hybrid DFT (HSE06) run on Zn2Si2As3Sb (C2) (remark: doubtful: it includes the strain energy of another functional's geometry) finished: formation energy = -0.2 eV/atom
DFT (PBEsol) run on WMoCo2 (P4/mmm) finished: formation energy = 0.0 eV/atom
DFT (PBEsol) run on ordered Hg₀.₈Zn₀.₂Se₀.₂Te₀.₈ (Cm, monoclinic) finished: formation energy = -0.2 eV/atom
PET-OMat-S (machine-learned potential) run on In₂Hf₅N₃ (R3̄m, rhombohedral) finished: formation energy = -1.2 eV/atom